DFT results

1. rhombohedral MgHfO3 (R3c): hybrid DFT (HSE06) lattice thermal conductivity in its best direction at 300 K by the Boltzmann equation in HSE06 13.19 W/(m K)
2. tetragonal CaGe3 (I4/mmm): DFT (r2SCAN) spread of the superconducting gap over the Fermi surface in r2SCAN, with any correction for spin-orbit coupling 22 %, London penetration depth without defects in r2SCAN, with any correction for spin-orbit coupling 58 nm, coherence length without defects in r2SCAN, with any correction for spin-orbit coupling 66 nm, product of λ and the phonons' mean square energy in r2SCAN, with any correction for spin-orbit coupling 168 meV², logarithmic mean energy of the phonons that couple in r2SCAN, with any correction for spin-orbit coupling 10.8 meV
3. monoclinic Cu7Ge3 (C2/m): DFT (r2SCAN) width of the hyperbolic range of photon energy 0.00 eV, chroma C* 6, lightness L* 86, redness a* 0.00, yellowness b* 6, least plasma energy over polarisations 6.61 eV
4. orthorhombic Al2Sn2S5 (Pna21): hybrid DFT (HSE06) computed least direct gap 2.46 eV
5. Ti2ZnAl (P4/mmm): DFT (r2SCAN) (remark: the magnetic order is undecided) largest atomic moment 0.79 μB, magnetisation 0.36 T, size of the spin polarisation at Fermi level 30 %, lead of parallel spins over the best other order 4 meV per magnetic atom
6. orthorhombic AuSi (041) (Cmcm): DFT (r2SCAN) surface energy 0.71 J/m²
7. monoclinic Rb2NdAs5O15 (Cc): DD-r2SCANH (remark: 4f levels left out) computed band gap 7.34 eV
8. rhombohedral Zn3In2Te6 (R3): a fit to the RPA's screening (on r2SCAN's bands) inverse range of the screening 1.14 Å⁻¹
9. rutile TiO2: r2SCAN+rVV10 density 4.28 g/cm³, energy above competing phases 9 meV/atom, cohesive energy 6.91 eV/atom [experimental value: density 4.24 g/cm³ (rutile, specific gravity of mineral), cohesive energy 458 kcal/mol, or 6.62 eV per atom (rutile)]
10. orthorhombic VNiP (Pnma): DFT (r2SCAN) density 6.67 g/cm³, energy above competing phases -38 meV/atom, cohesive energy 5.07 eV/atom, states at Fermi level 0.50 per eV per atom
11. ThMnCo4 (Cmmm): DFT (r2SCAN) volume 15.0 Å³ per atom
12. hexagonal YAl3Ge3 (P63mc): DFT (r2SCAN) density 4.25 g/cm³, cohesive energy 4.15 eV/atom, states at Fermi level 0.149 per eV per atom
13. B3 MgTe, temperature: 300: DFT (r2SCAN) lattice thermal conductivity along c at 300 K by the Boltzmann equation in r2SCAN 18.16 W/(m K)
14. orthorhombic ZnCrO4 (Cmcm): HSE06 with spin-orbit coupling excess of the least direct gap over the band gap by HSE06 with spin-orbit coupling 0.00 eV, narrowing of HSE06's band gap by spin-orbit coupling 0.00 eV
15. hexagonal SrPd2Ag3 (P6/mmm): DFT (r2SCAN) net magnetic moment 0.00 μB per atom
16. monoclinic SrNb2O6: Boltzmann equation in r2SCAN share of the lattice thermal conductivity that is tunnelling between modes at 300 K by the Boltzmann equation in r2SCAN 14.49 %, ratio of the best direction's lattice thermal conductivity to the worst's at 300 K by the Boltzmann equation in r2SCAN 1.43, lattice thermal conductivity in r2SCAN at 300 K in the worst direction 3.56 W/(m K), mean width of the phonons, as a share of their frequency, at 300 K by the Boltzmann equation in r2SCAN 2.22 %, mean lattice thermal conductivity at 300 K by the Boltzmann equation in r2SCAN 4.08 W/(m K)
17. orthorhombic MnAlSiO5 (Pnnm): r2SCAN+U, with HSE06's ε∞ static dielectric constant 7.1
18. monoclinic Sb2OSe2 (C2/m): r2SCAN+rVV10 lattice thermal conductivity in its best direction at 300 K by the Boltzmann equation in r2SCAN 4.56 W/(m K)
19. monoclinic LaSbS3 (P21/c): r2SCAN, of the electrons alone, at long wavelengths birefringence 0.119, refractive index 2.656
20. 2H-AgFeO2 (P63/mmc): r2SCAN+U (remark: without scattering by spins) lattice thermal conductivity along a at 300 K by the Boltzmann equation in r2SCAN+U 17.87 W/(m K), lattice thermal conductivity along b at 300 K by the Boltzmann equation in r2SCAN+U 17.87 W/(m K), lattice thermal conductivity along c at 300 K by the Boltzmann equation in r2SCAN+U 27.24 W/(m K), lattice thermal conductivity in its best direction at 300 K by the Boltzmann equation in r2SCAN+U 27.24 W/(m K), mean lattice thermal conductivity with one isotope of each element at 300 K by the Boltzmann equation in r2SCAN+U 21.19 W/(m K)
21. hexagonal CaSc4Si3O13 (P63): DFT (r2SCAN) lattice thermal conductivity along a at 300 K by the Boltzmann equation in r2SCAN 3.11 W/(m K), lattice thermal conductivity along b at 300 K by the Boltzmann equation in r2SCAN 3.11 W/(m K), lattice thermal conductivity along c at 300 K by the Boltzmann equation in r2SCAN 5.02 W/(m K), free path beyond which half of the heat is carried at 300 K by the Boltzmann equation in r2SCAN 28.8 nm, mean lattice thermal conductivity with one isotope of each element at 300 K by the Boltzmann equation in r2SCAN 3.77 W/(m K), share of the heat-carrying phonons' scattering that is by four-phonon collisions at 300 K by the Boltzmann equation in r2SCAN 7.1 %
22. orthorhombic Rb2LaNb2O7 (Cmcm): r2SCAN, for the best-conducting or the mean polarisation photon energy at which transitions between bands give an ε2 of 1 for the best-conducting or the mean polarisation 0.69 eV, energy of the lowest plasmon for the best-conducting or the mean polarisation 1.49 eV
23. Sr3Ni2Cu4P6 (Immm): DFT (r2SCAN) formation energy -0.71 eV per atom
24. orthorhombic Nd4SbTe3 (Cmmm): r2SCAN+rVV10 (remark: 99% if the elements aren't told apart) share of the equilibrium shape on its main form of face 68 %
25. orthorhombic Rb2VO3 (Cmcm): r2SCAN+U bulk modulus 58 GPa
26. rhombohedral IrO3 (21-31) (R-3c): DFT (r2SCAN) surface energy 0.90 J/m²
27. La2SeS2 (P-3m1), temperature: 300: HSE06+D3 lattice thermal conductivity along c at 300 K by the Boltzmann equation in HSE06 5.01 W/(m K)
28. tetragonal Fe3GaSi2 (112) (P4/mmm), spin-unpolarized: DFT (r2SCAN) surface energy 2.44 J/m²
29. 1T-ZrS2 (P-3m1): optB86b-vdW computed least direct gap 1.49 eV
30. orthorhombic Ga4P3N (100) (Amm2): r2SCAN+rVV10 surface energy 0.83 J/m²
31. orthorhombic Y3Cu2 (Cmmm): r2SCAN+rVV10 shear modulus 22 GPa, Young's modulus 58 GPa
32. orthorhombic DyRhSi (Pnma): DFT (r2SCAN) London penetration depth without defects in r2SCAN, with any correction for spin-orbit coupling 78 nm, coherence length without defects in r2SCAN, with any correction for spin-orbit coupling 866 nm, product of λ and the phonons' mean square energy in r2SCAN, with any correction for spin-orbit coupling 175 meV², logarithmic mean energy of the phonons that couple in r2SCAN, with any correction for spin-orbit coupling 14.7 meV